First-principles data

Within r2SCAN+rVV10, Y2ScInN (space group P4/mmm) is found to have a N(E) within ~0.4 eV of EF of 0.476 states/eV per atom.

NiSi2Sr (space group P2_1/m) was studied in SOGGA11, where its N(E) within ~0.4 eV of EF equals 0.454 states/eV per atom.

Within PBEsol, a neutral W-on-Ni antisite defect (site 3 of 3) in Ni7W (space group P-6m2) (24-atom cell) (remark: doubtful: the average over energy may be far from the value at the Fermi level itself, and can even change the other way) is found to have a N(E) within ~0.4 eV of EF of 1.168 states/eV per atom.

A neutral S vacancy defect (site 1 of 4) in MoNb2S8Ta (space group Pmm2) (24-atom cell) was studied in r2SCAN+D3(BJ) (remark: doubtful: the average over energy may be far from the value at the Fermi level itself, and can even change the other way), where its N(E) within ~0.4 eV of EF equals 0.494 states/eV per atom.

α-CNb2 (space group Pnma) was studied in vdW-DF3-opt1, where its N(E) within ~0.4 eV of EF equals 0.508 states/eV per atom.

BrS23Ta12 (space group P31m) was studied in LDA, where its N(E) within ~0.4 eV of EF equals 0.554 states/eV per atom.

Within r2SCAN, Ge substituting for Ga (site 3 of 3) in Mg2AgGa8 (space group Cmmm) (1 in 24) is found to have a N(E) within ~0.4 eV of EF of 0.329 states/eV per atom.

Within HSE06, Cu6NbTe8W (space group P-4m2) is found to have a N(E) within ~0.4 eV of EF of 0.430 states/eV per atom.

Within PBEsol, substitutional Pb on the Nb site (site 3 of 3) in NbSe2 (space group P-6m2) (1 in 12) is found to have a N(E) within ~0.4 eV of EF of 0.718 states/eV per atom.

Within LDA, substitutional Bi on the Si site (next to 2 Co and 2 Ni) in Co3NiSi8 (space group P4/mmm) (1 in 32) is found to have a N(E) within ~0.4 eV of EF of 0.282 states/eV per atom.

Within HSE06, Co2ZnZr3 (space group P4/mmm) is found to have a N(E) within ~0.4 eV of EF of 0.627 states/eV per atom.

Substitutional La on the Sr site in Mg11PtSr (space group C2/m) (1 in 4) was studied in LDA, where its N(E) within ~0.4 eV of EF equals 0.505 states/eV per atom.

A neutral Au-on-La antisite defect in AgAu3La2Sn4 (space group P-4m2) (30-atom cell) was studied in PBEsol, where its N(E) within ~0.4 eV of EF equals 0.378 states/eV per atom.

Substitutional Hf on the Pt site in Cr3Si-type Nb3Pt (1 in 8) was studied in LDA, where its N(E) within ~0.4 eV of EF equals 1.041 states/eV per atom.

Within r2SCAN+SOC, a neutral Zr vacancy defect in C5Ta2WZr2 (space group C2/m) (30-atom cell) is found to have a N(E) within ~0.4 eV of EF of 0.284 states/eV per atom.

Within WC, a neutral O vacancy defect (site 3 of 3) in CO5Ti4 (space group P-1) (30-atom cell) is found to have a N(E) within ~0.4 eV of EF of 0.384 states/eV per atom.